Calculated properties

formula & space group & theory & result \\
\hline
Ca2Rh3As & R-3m & r²SCAN & lattice constant a 5.523 Å; lattice constant c 11.92 Å \\
orthorhombic Ca-Ag-Zn-Sn compound Ca$_{2}$AgZn$_{3}$Sn$_{4}$ & C222, no. 21 & r²SCAN & lattice constant a 6.379 Å; lattice constant b 6.397 Å; lattice constant c 11.55 Å \\